First-principles data

According to r2SCAN+rVV10, Rb3ErAc2Se6 (C2/m) (remark: 4f levels left out) has a convex hull distance ΔE_hull of 18 meV/atom and a crystallographic density D_x of 5.54 g/cm³.
At the r2SCAN+rVV10 level, C8H5F3O2 (P21/c) shows a convex hull distance ΔE_hull of 226 meV/atom, a crystal binding energy relative to isolated atoms of 5.18 eV per atom and a crystallographic density D_x of 1.80 g/cm³.
At the r2SCAN+U level, (VO)2P2O7 (Pbcn) shows an electron effective mass of 2.90 m_e.
According to r2SCAN, La5Cu2Ge (I4/mcm) has a mean atomic volume of 27.7 Å3/atom.
At the r2SCAN level, C14 Laves phase HoRe2 shows a N_5d(E_F) of Ho in states/(eV·Ho atom) of 0.36 and a N_5d(E_F) of Re in states/(eV·Re atom) of 0.76.
At the r2SCAN+rVV10 level, CsRbK2OCl2 (I4mm) shows an average Bader charge of Cs of 0.80 e, an average Bader charge of Rb of 0.83 e, an average Bader charge of K of 0.80 e, an average Bader charge of O of -1.49 e and an average Bader charge of Cl of -0.87 e.
According to r2SCAN, Sr2MnRh4Sn3 (P-4m2) has a DOS at the Fermi level (SOC included) of 0.43 per eV per atom.
At the r2SCAN level, SnV4Se8 (F-43m) shows a magnetization M of 0.60 μ_B/atom.
At the r2SCAN level, La2RhGe3 (Pmm2) shows a La 5d PDOS per atom integrated over occupied states of 2.0, an E_F-referenced center of mass of the occupied La 5d partial DOS of -2.37 eV, a La 4f PDOS per atom integrated over occupied states of 0.2, an E_F-referenced center of mass of the occupied La 4f partial DOS of -1.58 eV, a Rh 4d PDOS per atom integrated over occupied states of 8.4 and an E_F-referenced center of mass of the occupied Rh 4d partial DOS of -2.34 eV.
According to r2SCAN, Gd3Ag3Ge2Si (P-62m) has a mean atomic volume of 20.8 Å3/atom.
At the r2SCAN+rVV10 level, lecontite (NH4NaSO4·2H2O) shows an O 2p PDOS per atom integrated over occupied states of 5.0 and an occupied O 2p band centre relative to the VBM of -2.65 eV.
At the r2SCAN+U level, Ba2BiCu4O8 (Cmmm) shows an average Bader charge of Ba of 1.58 e, an average Bader charge of Bi of 1.94 e, an average Bader charge of Cu of 1.11 e and an average Bader charge of O of -1.19 e.